[BLYP] tetragonal InPt2ScSr (space group I-4m2): D(E) averaged from about 0.4 eV below to about 0.4 eV above EF = 0.689 states/eV per atom